Crystal  System  Theory  Remark  Stable charge with the Fermi level at the VBM of 4H-SiC [e]  Stable charge with the Fermi level at the CBM of 4H-SiC [e]
H atom in an interstitial position near the boundary between nitrided SiO$_{2}$ and 4H-SiC polar faces  4.9 Å into the 4H-SiC from interface 1, the Si face, (0001), of 4H-SiC against nitrided SiO2, bonded to 1 C + 1 Si at charge +1, bonded to 2 Si at charge -1  r2SCAN  one site in one model; shallow levels aren't counted; its depth differs with its charge  1  -1